formula  space group  case  functional  remark  result  measured
NbTi2Mo2S10  Cm  neutral S vacancy (site 4 of 10), 30-atom cell  HSE12s  -  electronic DOS in a window of about ±0.4 eV centered on the Fermi energy 0.233 states/eV per atom  -
ScTiGe  P4/nmm, no. 129  -  DFT (PBEsol)  -  electronic DOS in a window of about ±0.4 eV centered on the Fermi energy 0.892 states/eV per atom  -
Mg3In2Sn3  P-1  Al substituting for In, 1 in 8  DFT-LDA  -  electronic DOS in a window of about ±0.4 eV centered on the Fermi energy 0.408 states/eV per atom  -
Au4Ga3Sn3  P3m1  neutral Sn vacancy (site 3 of 3), 40-atom cell  DFT-LDA  -  electronic DOS in a window of about ±0.4 eV centered on the Fermi energy 0.352 states/eV per atom  -
L12 TaIr3  -  Mn atom occupying a Ta lattice site, 1 out of 8  r2SCAN+rVV10  -  electronic DOS in a window of about ±0.4 eV centered on the Fermi energy 0.456 states/eV per atom; spin polarization ratio near the Fermi energy 15.20 %; cell spin magnetic moment 3.832 μB; maximum site-projected spin moment 3.925 μB  -
Fe4Pt4Ni5  P-1, no. 2  Co atom occupying a Ni lattice site (next to 4 Fe and 8 Ni), 1 out of 10  r2SCAN meta-GGA  -  electronic DOS in a window of about ±0.4 eV centered on the Fermi energy 0.618 states/eV per atom; spin polarization ratio near the Fermi energy -56.17 %; cell spin magnetic moment 36.08 μB; maximum site-projected spin moment 3.212 μB  -
TiCu2Al  Fm-3m, no. 225  Sb atom occupying a Cu lattice site, 1 out of 16  DFT (PBEsol)  -  electronic DOS in a window of about ±0.4 eV centered on the Fermi energy 0.529 states/eV per atom  -
Y4SnSiS2  I-4m2  -  DFT (PBEsol)  -  electronic DOS in a window of about ±0.4 eV centered on the Fermi energy 0.294 states/eV per atom; modulus of rigidity (Hill average) 45.78 GPa; isotropic Young's modulus in the Voigt–Reuss–Hill (VRH) scheme 114.6 GPa; highest Gamma-point phonon wavenumber of the calculated cell 289.5 1/cm; excess enthalpy over a mechanical mixture of I41/amd Y2SiS and I41/amd Y2SnS 18.41 meV atom⁻¹; ν_VRH 0.252  -
VTa3NbC5  R3m, no. 160  -  DFT-LDA  -  electronic DOS in a window of about ±0.4 eV centered on the Fermi energy 0.395 states/eV per atom  -
Hf2RePt  Cmmm  -  r2SCAN meta-GGA  -  electronic DOS in a window of about ±0.4 eV centered on the Fermi energy 0.461 states/eV per atom; modulus of rigidity (Hill average) 84.12 GPa; isotropic Young's modulus in the Voigt–Reuss–Hill (VRH) scheme 222.2 GPa; ν_VRH 0.321; longitudinal sound velocity vl (polycrystalline) 4.290 km s⁻¹; transverse wave speed cT in a polycrystalline solid 2.205 km s⁻¹  -
HfZn8  I4/mmm, no. 139  -  HSE06 hybrid DFT  -  electronic DOS in a window of about ±0.4 eV centered on the Fermi energy 0.302 states/eV per atom  -
Si7C  Pm, no. 6  Mg atom occupying a Si lattice site (site 2 of 7), 1 out of 28  HISS  -  electronic DOS in a window of about ±0.4 eV centered on the Fermi energy 0.068 states/eV per atom  -
La2Cu2GeSn  P-6m2, no. 187  Sb atom occupying a Ge lattice site, 1 out of 4  r2SCAN meta-GGA  -  electronic DOS in a window of about ±0.4 eV centered on the Fermi energy 0.553 states/eV per atom  -
Cu7Zn  Fm-3m  -  HSE12s  -  electronic DOS in a window of about ±0.4 eV centered on the Fermi energy 0.215 states/eV per atom  -
TaIrNiZn  I-4m2  Pt substituting for Ir, 1 in 8  HSE06 hybrid DFT  -  electronic DOS in a window of about ±0.4 eV centered on the Fermi energy 0.435 states/eV per atom  -
VZn3Ga3  R-3m, no. 166  -  OFR2  -  electronic DOS in a window of about ±0.4 eV centered on the Fermi energy 0.289 states/eV per atom  -
Ta5Nb3C8  P4/mmm, no. 123  neutral Nb vacancy defect (site 1 of 2), 32 atoms/cell  DFT (PBEsol)  -  electronic DOS in a window of about ±0.4 eV centered on the Fermi energy 0.324 states/eV per atom  -
UAs  Fm-3m, no. 225  -  rVV10  -  electronic DOS in a window of about ±0.4 eV centered on the Fermi energy 2.717 states/eV per atom; spin polarization ratio near the Fermi energy 76.86 %; maximum site-projected spin moment 2.129 μB  ordered moment 2.25 μB (for U, low-temperature ordered state)
V3W  Fm-3m, no. 225  -  r2SCAN+SOC  -  electronic DOS in a window of about ±0.4 eV centered on the Fermi energy 1.324 states/eV per atom  -
Fe3PbGe2  P6/mmm, no. 191  -  r2SCAN meta-GGA  -  electronic DOS in a window of about ±0.4 eV centered on the Fermi energy 0.582 states/eV per atom; spin polarization ratio near the Fermi energy -17.32 %; maximum site-projected spin moment 2.235 μB  -
TiNb6Ga  Amm2  Mn substituting for Ti, 1 in 4  DFT (PBEsol)  -  electronic DOS in a window of about ±0.4 eV centered on the Fermi energy 1.004 states/eV per atom  -
Pd2Au7CuSn6  Pm, no. 6  Ag atom occupying an Au lattice site (site 5 of 7), Ag doping level: 14.3%  optB88-vdW  doubtful: the cells may differ in a second way, such as a distortion that only some of them made, so their differences needn't come from the stated change  electronic DOS in a window of about ±0.4 eV centered on the Fermi energy 0.369 states/eV per atom  -
PtPdAuBi  F-43m, no. 216  Mg atom occupying a Bi lattice site, 1 out of 8  HSE06 hybrid DFT  -  electronic DOS in a window of about ±0.4 eV centered on the Fermi energy 0.288 states/eV per atom  -
Ta5WAl2C4  P-3m1, no. 164  -  BEEF-vdW  -  electronic DOS in a window of about ±0.4 eV centered on the Fermi energy 0.316 states/eV per atom  -
Hf6FeGe2  P31m, no. 157  -  TM  -  electronic DOS in a window of about ±0.4 eV centered on the Fermi energy 0.967 states/eV per atom  -
ZrNbTe4  C2/m, no. 12  neutral Te-on-Nb antisite defect, 36 atoms/cell  r2SCAN meta-GGA  -  electronic DOS in a window of about ±0.4 eV centered on the Fermi energy 0.462 states/eV per atom  -
ScCoFeSi2  I-4m2, no. 119  -  HSE06 hybrid DFT  -  electronic DOS in a window of about ±0.4 eV centered on the Fermi energy 0.329 states/eV per atom  -
Ti2NbCo6Al3  Pmm2, no. 25  Ta atom occupying a Ti lattice site (next to 4 Al and 8 Co), 1 out of 8  r2SCAN+rVV10+SOC  -  electronic DOS in a window of about ±0.4 eV centered on the Fermi energy 0.712 states/eV per atom  -
La2Pd4GaAs3  P-4m2, no. 115  neutral Ga-on-La antisite defect, 30 atoms/cell  HSE06 hybrid DFT  -  electronic DOS in a window of about ±0.4 eV centered on the Fermi energy 0.382 states/eV per atom  -
Y4C5  Pbam, no. 55  -  HISS  -  electronic DOS in a window of about ±0.4 eV centered on the Fermi energy 0.265 states/eV per atom  -
SnGe2  I41/amd, no. 141  Al atom occupying a Sn lattice site, 1 out of 10  r2SCAN meta-GGA  -  electronic DOS in a window of about ±0.4 eV centered on the Fermi energy 0.148 states/eV per atom  -
Ti2InGa  P4/mmm, no. 123  neutral Ti vacancy defect, 32 atoms/cell  r2SCAN meta-GGA  -  electronic DOS in a window of about ±0.4 eV centered on the Fermi energy 0.717 states/eV per atom  -